Task: estimate the PBEsol ΔSCF on r2SCAN geometries result for the B–B complex (B_{Be}–B_{Be}) in alpha-beryllium oxide (charge 0, atom: B with 3 O at 1.40 to 1.64 Å and 1 B at 1.73 Å, part of the defect) (remark: such values missed their lab check, which had only other elements).
Answer: B 1s core-level binding energy shift relative to substitutional B on the Be site in charge state +1 -3.16 eV

Q: What does RPBE ΔSCF on r2SCAN+rVV10 geometries give for a B atom (bonded to 3 Cl, and to N of the surface) of intact adsorbed BCl3 on bare, distorted (100) surface of cubic TaN (0.65 nm⁻² coverage) (remark: not checked against measurements; the thin slab distorts; the surface is metastable, as it has a lower form; the slab is probably too thin, so it may be 0.4 eV off; a bond of the surface opens)?
A: The XPS chemical shift of B 1s vs. B bonded to 3 Cl in BCl3(g) (adsorbate-free surface work function added) is -3.68 eV.